Calculated properties

- TaMoCuAl5 (space group P4/mmm), Ga substituting for Al (next to 6 Al, 2 Cu, 2 Mo and 2 Ta), 1 in 20: PET-OMAD-S (machine-learned potential) substitution energy 0.13 eV